formula & symmetry & system & functional & remark & substitutional energy [eV] \\
\hline
Hg3ZnS2Se2 & Cmm2 & Cu substituting for Zn, 1 in 4 & DFT-r2SCAN & - & 1.6 \\
TaMo3Se7Te & P3m1 & Br substituting for Te, 1 in 4 & rVV10 & doubtful: the cells may differ in a second way, such as a distortion that only some of them made, so their differences needn't come from the stated change & -0.3 \\
RuCaO$_4$ & I4$_1$/amd, No. 141 & iridium at the ruthenium position (IrRu), 1 in 8 & SOGGA & doubtful: it includes the strain energy of another functional's geometry & 2.1 \\
Ga$_5$In$_2$P$_6$As & P1, No. 1 & tin at the indium position (SnIn) (next to 2 As and 2 P), 1 in 4 & DFT-PBEsol & doubtful & 1.0 \\
Ir$_5$La$_2$B$_4$ & Fmmm, No. 69 & cobalt at the iridium position (CoIr) (site 2 of 3), 1 in 15 & DFT-r2SCAN & - & 0.9 \\
LiVN2 & I-42d & Zn substituting for Li, 1 in 8 & DFT-r2SCAN & - & 1.2 \\
Sn$_2$Ca$_6$NS & Fm-3m, No. 225 & sodium at the calcium position (NaCa), 1 in 18 & DFT-PBEsol & - & 1.6 \\
AgScY$_2$ & P4/mmm, No. 123 & tantalum at the scandium position (TaSc), 1 in 8 & DFT-PBEsol & - & 0.6 \\
Ga$_6$NP$_2$As$_3$ & Pm, No. 6 & carbon at the nitrogen position (CN), 1 in 4 & DFT-PBEsol & - & 1.7 \\
InGa3P3Sb & Pm & Cd substituting for In, 1 in 4 & PET-OMat-S (machine-learned potential) & - & 0.5 \\
Co$_4$IrTa & F-43m, No. 216 & zinc at the cobalt position (ZnCo), 1 in 16 & PET-OMat-S (machine-learned potential) & - & 0.1 \\
Co$_7$Ir & Fm-3m, No. 225 & copper at the cobalt position (CuCo) (next to 12 Co), 1 in 28 & DFT-HSE06 & doubtful: it includes the strain energy of another functional's geometry & 0.5 \\
AlAg$_6$ & C2/m, No. 12 & platinum at the silver position (PtAg) (next to 11 Ag and 1 Al), 1 in 24 & DFT-HSE06 & - & -0.5 \\
InGaNAs & Cm & C substituting for N (next to 1 Ga and 3 In), 1 in 8 & DFT-PBEsol & - & 1.8 \\
normal spinel magnesium aluminium oxide & - & titanium at the aluminum position (TiAl), 1 in 16 & PET-OMat-S+D3(BJ) (machine-learned potential) & - & 1.0 \\
AuPd$_2$RhBa$_6$ & R3, No. 146 & platinum at the rhodium position (PtRh), 1 in 4 & MACE-MPA-0 (machine-learned potential) & - & -1.4 \\